First-principles data

With r²SCAN on HSE06 geometries, we obtain for Y-site Ni (NiY) in bixbyite yttrium(III) oxide (charge 0, spin 1/2, on the Y site with 6 O at a mean 2.28 Å, about Ci symmetry, nucleus: Y with 6 O at 2.24 to 2.33 Å, 3.96 Å from the atom with the most spin, mean of 2 alike) (remark: hardly checked against measurements for such a metal; the isotropic part lacks core polarization) an A<sub>iso</sub>(⁸⁹Y) of 0.91 MHz and an A<sub>dip</sub>(⁸⁹Y) (A∥ = A<sub>iso</sub> + 2A_dip) of 0.29 MHz.